Calculations on the point defect F(O) in monoclinic ZrO₂ (P2₁/c, No. 14) (charge 0, spin 1/2, on the O site with 3 Zr at a mean 2.09 Å, about C1 symmetry, nucleus: Zr with 7 O at 2.07 to 2.29 Å, 3.32 Å from the atom with the most spin) with r2SCAN on HSE06 geometries (remark: not checked against measurements) yield a quadrupolar coupling constant of ⁹¹Zr of -21.7 MHz.